| compound | symmetry | theory | electrons per atom (filled shells, Ba 5p) | band centre from the Fermi level (filled shells, Ba 5p) [eV] | electrons per atom (filled shells, Pd 4d) | band centre from the Fermi level (filled shells, Pd 4d) [eV] | electrons per atom (filled shells, In 5s) | band centre from the Fermi level (filled shells, In 5s) [eV] |
|---|---|---|---|---|---|---|---|---|
| Ba1 In2 Pd2 Sr1 | P$\bar{3}$m1 | DFT-r2SCAN | 6.0 | -13.92 | 9.5 | -2.78 | 1.5 | -5.51 |